At the DFT (r2SCAN) level, C<sub>2</sub>SnTa<sub>4</sub>Zn in P-6m2, hexagonal shows a cell volume per atom of 15.0 Å^3/atom. According to MACE-MPA-0 (machine-learned potential), Ru<sub>2</sub>Ta<sub>3</sub>W<sub>3</sub> in Immm, orthorhombic (remark: without LO-TO splitting) has a highest-frequency Γ mode without LO–TO splitting of 168 1/cm. According to PET-OMat-S (machine-learned potential), Au<sub>6</sub>CoPd in I4/mmm, tetragonal has a modulus of rigidity (Hill average) of 21.92 GPa, a Young's modulus (Voigt–Reuss–Hill average) of 62.42 GPa, a C11 of 158.5 GPa, a C12 of 123.8 GPa, a C13 of 129.5 GPa and a C33 of 149.9 GPa. According to HSE06+BSE, C2H7N3O2 in P-1 (at 1 GPa) has an E<sub>b</sub>^exc of the direct-exciton ground state of 3.106 eV. At the TM level, Co<sub>3</sub>Fe<sub>3</sub>MnPt in P4mm, tetragonal (remark: not the ground state) shows an electronic density of states near the Fermi level (within about 0.2 eV) of 0.865 states/eV per atom, a spin polarisation in the vicinity of the Fermi level of -40.18 % and a maximum local spin moment of 3.125 μ_B. At the hybrid DFT (HSE06) level, Mo<sub>8</sub>Nb in I4/mmm, tetragonal ((001) in-plane biaxial strain of +1%, no out-of-plane cell relaxation) shows a computed energy gap of 0.00 eV. According to PBEsol+D3(BJ), AgAuLa<sub>2</sub>O<sub>4</sub> in P-1, triclinic (+2% strain along the [010] axis, no transverse cell relaxation) (remark: doubtful) has a harmonic mean of the directional hole effective masses of 0.877 m0. At the DFT (r2SCAN) level, Al<sub>3</sub>CuIrNiY<sub>3</sub> in P-62c, hexagonal shows an electronic density of states near the Fermi level (within about 0.4 eV) of 0.755 states/eV per atom and an E − E(P-6 ordering) of 3.265 meV atom⁻¹. According to DFT (r2SCAN), In3Ga4BSb8 in P3m1 (-1.2% uniaxial strain along [11-20]) has a cell length a of 4.362 angstrom, a unit-cell edge length c of 29.06 angstrom, a density of 5.624 g/cm3, a mean nearest-neighbor separation of 2.632 angstrom, a shortest Sb–X distance (X in the first shell) of 2.320 angstrom and a maximum distance from Sb to its first-shell neighbors of 2.827 angstrom. At the DFT-PBEsol level, double perovskite Sr2AlTaO6 in Fm-3m shows an optical absorption threshold at 10 per micron of 4.361 eV, a spectral reflectance at 589 nm of 14.87 %, an index of refraction at 589 nm of 2.255, an absorption index k at 589 nm of 0.000 and an index of refraction at 193 nm of 1.999. According to DFT (r2SCAN), Lu2TeS in R-3m has an electronic density of states near the Fermi level (within about 0.2 eV) of 0.321 states/eV per atom and an average v<sub>F</sub> of 3.890 10⁵ m/s. According to v2-sregTM, CoCu<sub>2</sub>Pt<sub>2</sub> in P-3m1, trigonal (lattice parameters set to CoNi<sub>2</sub>Cu<sub>2</sub> values) has a magnetization M of 0.38 μB per atom. At the DFT (r2SCAN) level, CInMo<sub>2</sub> in P6<sub>3</sub>/mmc, hexagonal shows a cell volume per atom of 14.7 Å^3/atom. According to DFT-PBEsol, CuFeO<sub>3</sub> in R-3, rhombohedral has a cell length a of 4.839 angstrom, a unit-cell edge length c of 13.57 angstrom, a density of 6.060 g/cm3 and a mean nearest-neighbor separation of 1.858 angstrom. At the hybrid DFT (HSE06) level, B19 NbPt (+3.6% shear, axes [010] and [001]) shows a computed energy gap of 0.00 eV. In the lab, unstrained NbPt (phase not stated) shows a band gap of 0 eV (a metal, no gap). According to DFT-PBEsol, AgAuCo<sub>4</sub>Zr<sub>6</sub> in I4/mmm, tetragonal (ε_[001] = -0.5%, uniaxial) has an electronic density of states near the Fermi level (within about 0.4 eV) of 1.104 states/eV per atom, a ΔE vs. the undeformed cell of 0.091 meV atom⁻¹ and a longitudinal stress in uniaxial tension (+) or compression (−) of -0.289 GPa. According to DFT (r2SCAN), Sn2Mg3S4Se in R3m has a cell volume per atom of 26.8 Å^3/atom. At the hybrid DFT (HSE06) level, Mo<sub>2</sub>PtTe<sub>8</sub>V in P2/m, monoclinic (remark: doubtful) shows a computed energy gap of 0.00 eV. According to hybrid DFT (HSE06), Cd<sub>3</sub>Cl<sub>3</sub>P in Pm, monoclinic has an elastic Debye temperature θ<sub>D</sub> of 154.5 K. At the hybrid DFT (HSE06) level, BiIn<sub>3</sub>Ni<sub>2</sub> in Fmm2, orthorhombic (remark: without LO-TO splitting) shows a highest-frequency Γ mode without LO–TO splitting of 178 1/cm. According to DFT-PBEsol, Ba<sub>6</sub>HgMg in I4/mmm, tetragonal has a lowest zone-center optical phonon frequency (negative if imaginary) of 30.76 1/cm. According to DFT-PBEsol, AgAlAu<sub>4</sub>Sn<sub>2</sub> in Pmm2, orthorhombic (lattice parameters set to AgAu<sub>4</sub>InSn<sub>2</sub> values) has an electronic density of states near the Fermi level (within about 0.2 eV) of 0.307 states/eV per atom. At the LMBJ level, BeCd<sub>3</sub>Mg<sub>2</sub>Se<sub>6</sub> in P3m1, trigonal shows an electron band mass of 0.24 m0. According to PBEsol+DMFT, CuGe<sub>2</sub>PdSr in I-4m2, tetragonal has a computed energy gap of 0.00 eV.